VSSe, isolated sheet, parallel bilayer, Se-on-S stacking / LDA (remark: doubtful) / work function: 5.7 eV
trigonal RbAu₃PI (space group P3m1) / AM05 / formation energy per atom: -0.2 eV/atom
monoclinic ordered InAs₀.₂₅P₀.₂₅Sb₀.₅ (space group Pc), 2:2 superlattice / r2SCAN / volume per atom: 31 A^3/atom
Mg2CdAsP (space group P-4m2), 4 + 4 superlattice / PBEsol / mass density: 4.360 g/cm3 / mean nearest-neighbour (NN) spacing: 2.642 Å / lattice constant a: 3.837 Å / unit-cell edge length c: 27.62 Å / average distance from As to its 7 nearest neighbors: 2.743 Å / average distance from P to its 7 nearest neighbors: 2.702 Å
Cs2Na2TeS (space group P4mm), 1 + 1 superlattice / rSCAN / electron band mass: 0.27 m_e
trigonal Ti₄Ta₂AlCrC₄ (space group P3̄m1), 2:2 superlattice / PET-OMat-S (machine-learned potential) / bulk modulus B: 200 GPa
BiSbSe₂Te, isolated sheet, 180°-twisted bilayer, Se-on-Se stacking / r2SCAN+rVV10 / calculated smallest direct gap: 1.154 eV
tetragonal ordered Mg₀.₅Zn₀.₅O (space group P4̄m2), 4:4 superlattice / PBEsol / volume per atom: 12 A^3/atom
Nb2AsP (space group Pmm2), 1 + 1 superlattice / PBE (remark: doubtful: it includes the strain energy of another functional's geometry) / formation energy per atom: -0.8 eV/atom
K4BrClI2 (space group P21/m), 2 + 2 superlattice / PET-OMAD-S+D3(BJ) (machine-learned potential) / bulk modulus B: 17 GPa
monoclinic FeSeS (space group P2/m), 1:1 superlattice / PBEsol (remark: doubtful) / low-frequency dielectric constant: 34
ordered In₀.₅Ga₀.₅Se₀.₅Te₀.₅, isolated sheet, double layer, interlayer rotation 180°, Se at the Te top site / LDA (remark: doubtful) / electron affinity (EA): 4.9 eV
HfSnH4 (space group R-3m) / r2SCAN / DOS within ~0.4 eV of EF: 0.226 states/eV per atom
GeBiSbS₄, isolated sheet, 2L, θ = 180°, S aligned over a deeper S atom / PBEsol (remark: doubtful) / work function: 5.9 eV
tetragonal SrGa₂ (space group I4₁/amd) / PBEsol / volume per atom: 25 A^3/atom
monoclinic SnPbS₂ (space group P2₁/m), 4:4 superlattice / HSE06@PBE / calculated Eg: 1.4 eV; vs experiment: SnPbS2 (Pnma): optical gap = 1.05 eV
tetragonal ordered SrSe₀.₅S₀.₅ (space group P4/mmm), 1:1 superlattice / PBE / volume per atom: 30 A^3/atom
orthorhombic TiNbCo₂Pt₂Al₂ (space group Pmmm), 2:2 superlattice / LDA (remark: doubtful: the average over energy may be far from the value at the Fermi level itself, and can even change the other way) / DOS within ~0.4 eV of EF: 0.996 states/eV per atom
hexagonal MoVSe₄ (space group P6̄m2) / rev-vdW-DF2 / magnetization M: 0.1 μB/atom
VTe2, sheet, two layers, turned 180°, Te over Te / PBE+D3(BJ) / magnetization M: 0.2 μB/atom
PdNiGeSi (space group Pm) / PET-OMat-S (machine-learned potential) / formation energy per atom: -0.4 eV/atom
rhombohedral Pb₃CdSe₂S₂ (space group R3m), 2:2 superlattice / PBE / directionally averaged hole effective mass (harmonic mean): 0.261 m_e
Bi2Te3, sheet, two layers, turned 180°, Te over a deeper Te / HSE06 (remark: doubtful) / valence band maximum below the vacuum level: 5.2 eV
tetragonal KAlF₄ (space group I4̄m2) / PET-MAD-S 1.6 (machine-learned potential) / formation energy per atom: -3.5 eV/atom
AlGaAsSb (space group Pm), 1 + 1 superlattice / LDA / mass density: 4.818 g/cm3 / mean nearest-neighbour (NN) spacing: 2.490 Å / lattice constant a: 7.176 Å / length of lattice vector b: 4.153 Å / unit-cell edge length c: 7.192 Å / β angle of the conventional unit cell: 109.3 deg
monoclinic Fe₂Sb₂PS (space group Pm) / TPSS / magnetization M: 0.2 μB/atom
monoclinic AgCuNiSn (space group Pm), 2:2 superlattice / PBEsol / DOS within ~0.4 eV of EF: 0.443 states/eV per atom
ordered InTe₀.₅Se₀.₅, isolated sheet, double layer, interlayer rotation 180°, Se at the Te top site / PBE (remark: doubtful) / electron affinity (EA): 4.1 eV
NiAuZn2 (space group P4/mmm) / LDA / calculated Eg: 0.0 eV
Bi₂SeTe₂, isolated sheet, parallel bilayer, Te-on-Bi stacking / LDA / calculated smallest direct gap: 0.645 eV
HfZrSeTe3 (space group P3m1), 2 + 2 superlattice / LDA (remark: doubtful: it includes the strain energy of another functional's geometry) / formation energy per atom: -1.0 eV/atom
tetragonal ordered Sn₀.₅Ge₀.₂₅Si₀.₂₅O₂ (space group I4̄) / MACE-MPA-0 (machine-learned potential) / formation energy per atom: -1.9 eV/atom